Simulation summary

ordered LuSi$_{2}$Ta$_{0.5}$Nb$_{0.5}$O$_{8}$ in P$\bar{4}$m2
functional: r2SCAN+rVV10
remark: doubtful: it includes the strain energy of another functional's geometry
heat of formation: -3.3 eV per atom

ordered Al$_{0.25}$In$_{0.5}$Ga$_{0.25}$As$_{0.5}$P$_{0.5}$ in Cmm2
functional: PET-OMat-S+D3(BJ) (machine-learned potential)
heat of formation: -0.3 eV per atom

ZnVF$_{5}$ in C2/c
functional: PBEsol
heat of formation: -2.5 eV per atom

InAlO$_{3}$ in C2/m
functional: PBE+D3(BJ)
remark: doubtful: it includes the strain energy of another functional's geometry
heat of formation: -2.3 eV per atom

ordered Hf$_{0.25}$Ti$_{0.25}$Zr$_{0.5}$O$_{2}$ in P$\bar{1}$
functional: SevenNet-0 (machine-learned potential)
heat of formation: -3.3 eV per atom

ScNbPTe$_{2}$ in R3m
functional: PET-MAD-S 1.6 (machine-learned potential)
remark: doubtful: it includes the strain energy of another functional's geometry
heat of formation: -1.0 eV per atom

CuNiZn$_{2}$S$_{8}$ in P$\bar{1}$
functional: r2SCAN
heat of formation: -0.4 eV per atom

ordered Hf$_{1.5}$Ti$_{1.5}$MoN$_{2}$ in C2
functional: rev-vdW-DF2
remark: doubtful: it includes the strain energy of another functional's geometry
heat of formation: -1.1 eV per atom